[PBEsol on HSE06 geometries] h-BN, pair made of a nitrogen antisite on the boron site and a beryllium substitutional on boron, at the measured lattice, charge 0, spin 1/2, about Cs symmetry: total spin population on the B atoms = 0.16 electrons, total spin population on the Be atoms = 0.01 electrons, total spin population on the N atoms = 0.83 electrons